Computed values

DFT-PBEsol predicts that Mo6PtAl (space group P-4m2) (+3% uniaxial strain along [100]) has a N(E) within ~0.4 eV of EF of 0.756 states/eV per atom, a strain energy of 16.20 meV atom⁻¹ and a uniaxial tensile stress (negative in compression) of 11.32 GPa.
SCAN gives Ti₈Si₅Ge₃ (space group Pm) a N(E) within ~0.4 eV of EF of 0.510 states/eV per atom.
PBE+D4 predicts that InAs (space group Immm) has a N(E) within ~0.4 eV of EF of 0.518 states/eV per atom, a GH of 28.00 GPa, a Hill-averaged Young's modulus of 74.00 GPa, a Poisson's ratio (Hill) of 0.322, a longitudinal wave velocity of the polycrystalline aggregate of 3.945 km/s and a polycrystalline transverse sound velocity of 2.023 km/s. Measurements on InAs (F-43m) find a shear modulus of 28 GPa, a Young's modulus of 74 GPa, a Poisson's ratio of 0.3, a longitudinal speed of sound of 4.2 km/s and a transverse speed of sound of 2.35 km/s.
DFT-r2SCAN gives TiZrSiGe (space group Pm) (ε_[010] = +0.8%, uniaxial) a N(E) within ~0.4 eV of EF of 0.368 states/eV per atom.
DFT-r2SCAN gives HfZr2N3 (space group P-3m1) (+1.2% uniaxial strain along [11-20]) a N(E) within ~0.4 eV of EF of 0.315 states/eV per atom, a strain energy of 1.779 meV atom⁻¹ and a uniaxial tensile stress (negative in compression) of 4.276 GPa.
revTPSS predicts that Ti4GeSi7 (space group C2) has a N(E) within ~0.4 eV of EF of 0.344 states/eV per atom.
GFN1-xTB (tight binding) gives Ti₂ZrHfSe₈ (space group Pmm2) (-1% (001) biaxial strain) (remark: doubtful: it relaxed to a cell whose proportions differ from the given one's by over 8%) a N(E) within ~0.4 eV of EF of 0.925 states/eV per atom, a strain energy of 2.317 meV atom⁻¹ and an average in-plane normal stress (+ tensile, − compressive) of -1.518 GPa.
SCAN gives Si₈C₃Ge₅ (space group Pm) a N(E) within ~0.4 eV of EF of 0.113 states/eV per atom.
DFT-PBEsol gives klockmannite CuSe (space group P63/mmc) (+1.6% uniaxial strain along [0001]) a N(E) within ~0.4 eV of EF of 0.325 states/eV per atom, a strain energy of 1.899 meV atom⁻¹ and a uniaxial tensile stress (negative in compression) of 2.005 GPa.
DFT-PBEsol predicts that Ti₁₀Ge₅Si (space group Amm2) (+1% (100) biaxial strain) has a N(E) within ~0.4 eV of EF of 0.723 states/eV per atom, a strain energy of 3.370 meV atom⁻¹ and an average in-plane normal stress (+ tensile, − compressive) of 3.601 GPa.
optB86b-vdW predicts that Ni₅Ge₃ (space group C2/c) has a N(E) within ~0.4 eV of EF of 0.525 states/eV per atom.
DFT-PBE gives Nb₃AsP₂ (space group Cm) (Cm configuration, 25% heteroatomic pairs) a N(E) within ~0.4 eV of EF of 0.313 states/eV per atom and a ΔE relative to the Cm ordered structure (42% unlike pairs) of -4.354 meV atom⁻¹.
r2SCAN+rVV10 predicts that TiCrCN (space group Cm) has a N(E) within ~0.4 eV of EF of 0.156 states/eV per atom and a maximum spin magnetic moment on a single atom of 2.292 μB.
RPBE gives MoWO₄ (space group Pnc2) a N(E) within ~0.4 eV of EF of 0.350 states/eV per atom.
DFT-r2SCAN gives cementite-type Pd₃P (ε_[010] = +0.8%, uniaxial) a N(E) within ~0.4 eV of EF of 0.362 states/eV per atom, a strain energy of 0.311 meV atom⁻¹ and a uniaxial tensile stress (negative in compression) of 0.939 GPa.
PBE+D3(BJ) gives W3TaS4Se4 (space group P3m1) (+1.6% biaxial strain in the (0001) plane, other dimensions held) a N(E) within ~0.4 eV of EF of 0.193 states/eV per atom, a strain energy of 7.331 meV atom⁻¹ and an average in-plane normal stress (+ tensile, − compressive) of 3.919 GPa.
DFT-PBE predicts that PtTiS₂Se₂ (space group P3m1) has a N(E) within ~0.4 eV of EF of 0.256 states/eV per atom.
rev-vdW-DF2 gives MoTi₄W₃Si₈ (space group Pm) a N(E) within ~0.4 eV of EF of 0.639 states/eV per atom.
WC gives PtPd2 (space group Cmcm) (remark: doubtful) a N(E) within ~0.4 eV of EF of 1.535 states/eV per atom.
SCAN gives Pb₃C₂Ge (space group P3m1) a N(E) within ~0.4 eV of EF of 0.344 states/eV per atom.
DFT-PBE gives NbTaN₂ (space group Amm2) (ε_[100] = +1%, uniaxial) a N(E) within ~0.4 eV of EF of 0.181 states/eV per atom, a strain energy of 1.733 meV atom⁻¹ and a uniaxial tensile stress (negative in compression) of 5.558 GPa.
DFT-PBE predicts that In₈CuAg₃ (space group C222) (-4.5% (001) biaxial strain) (remark: doubtful) has a N(E) within ~0.4 eV of EF of 0.366 states/eV per atom and a strain energy of 41.59 meV atom⁻¹.
DFT-PBE gives CuIn2Al3O8 (space group Cm) (-0.8% biaxial strain in the (001) plane) a N(E) within ~0.4 eV of EF of 0.115 states/eV per atom, a maximum spin magnetic moment on a single atom of 0.083 μB, a strain energy of 1.220 meV atom⁻¹ and an average in-plane normal stress (+ tensile, − compressive) of -1.941 GPa.
PBE+D3(BJ) gives WNb3S7Se (space group P3m1) (+0.5% biaxial strain in the (0001) plane) (remark: doubtful) a N(E) within ~0.4 eV of EF of 0.532 states/eV per atom.
DFT-PBEsol predicts that Co₃NiLi₂O₈ (space group R3m) (P = 6 GPa) has a N(E) within ~0.4 eV of EF of 0.613 states/eV per atom, a spin polarization P close to the Fermi level of 16.01 % and a maximum spin magnetic moment on a single atom of 1.440 μB.
DFT-PBE gives Ni₈GeSi₇ (space group R3) a N(E) within ~0.4 eV of EF of 0.396 states/eV per atom.
DFT-r2SCAN gives WZrSe₄ (space group Pc) a N(E) within ~0.4 eV of EF of 0.441 states/eV per atom.
LAK predicts that Zr₃Si₃N₈ (space group R3̄m) has a N(E) within ~0.4 eV of EF of 0.037 states/eV per atom.
DFT-PBE gives PtCoTi₂Si₂ (space group P2₁/m) (ε_[100] = +3.6%, uniaxial) a N(E) within ~0.4 eV of EF of 0.643 states/eV per atom.
DFT-PBEsol predicts that Zr₂GeSi₃ (space group C2/m) has a N(E) within ~0.4 eV of EF of 0.266 states/eV per atom.
rVV10 predicts that MoWTe₄ (space group P2₁/m) (-2.4% (001) biaxial strain) has a N(E) within ~0.4 eV of EF of 0.296 states/eV per atom and an average in-plane normal stress (+ tensile, − compressive) of -3.700 GPa.
revPBE+SOC gives HfTaC₂ (space group C2/m) (remark: doubtful) a N(E) within ~0.4 eV of EF of 0.284 states/eV per atom.